Calculated properties

NiCr2S4 [C2/m, monoclinic]; r2SCAN; formation energy -0.90 eV/atom